First-principles data

- InGa₂AlSb₂As₂ in No. 8, uniaxial ε_[001] = -3%, ε⊥ = 0: r2SCAN calculated direct gap Eg,dir 0.611 eV
- SrCuTeF in No. 129, uniaxially strained by -2.4% along [100]: rev-vdW-DF2 ΔE vs. the undeformed cell 2.384 meV per atom, longitudinal stress in uniaxial tension (+) or compression (−) -1.827 GPa